First-principles data

Compound	Space group	System	Method	Calculated E_gap [eV]
VWAsP	Pmn2₁	(010)-oriented surface, 5.7 Å film	DFT-r2SCAN	0.00